First-principles data

Q: What does r²SCAN+rVV10 and r²SCAN give for chromium zirconium oxide (Cr₂ZrO₈) (P3̄m1)?
A: The strongest infrared line is 809 cm-1, the strongest infrared line's intensity is 10193 km/mol, the total infrared intensity is 16548 km/mol and the highest polar longitudinal frequency is 1096 cm-1.